{"compound": "tetragonal KLiTe", "space_group": "No. 129", "method": "HSE06", "calculated E_gap [eV]": 3.3}